{"formula": "gas-phase ion-pair formation e⁻ + Rh(C5Me5)(C2H4) → Rh(C2H4)⁺ + C5Me5⁻ + e⁻", "xc": "ωB97M-V//ωB97X-D3(BJ)", "remark": "not checked against measurements", "thermochemical threshold energy at 0 K [eV]": 8.90}
{"formula": "gas-phase dissociative electron attachment e⁻ + GeMe(NH2)3 → GeMe(NH2)2⁻ + NH2", "xc": "CCSD(T)//ωB97X-D3(BJ)", "remark": "not checked against measurements", "thermochemical threshold energy at 0 K [eV]": 2.41}